According to r2SCAN+rVV10, CoPt2Te4 in C2/m has a mass density of 10.21 g cm⁻³, a signed distance to the hull of all other phases (positive above) of 147 meV atom⁻¹, an atomisation energy per atom of 4.11 eV atom⁻¹ and a Fermi-level density of states of 0.47 per eV per atom.